r2SCAN+rVV10 run on Al2Ti2C (space group P-3m1, #164) finished: total magnetic moment per atom = 0.00 Bohr magnetons per atom
HSE06 hybrid DFT run on LuSc3O6 (space group Ia-3) finished: formation energy per atom = -3.70 eV atom⁻¹
GGA-PBEsol run on rock salt cadmium(II) sulfide (space group Fm-3m, #225) finished: ρ_calc = 6.10 g/cc, decomposition energy (negative if stable) = 84 meV atom⁻¹ [experiment: CdS (hexagonal, P63mc): density 4.82 g/cm³ (298 K)]
a fit to the RPA's screening (on r2SCAN's bands) run on geikielite (magnesium metatitanate) finished: range-separation parameter μ = 1.44 Å⁻¹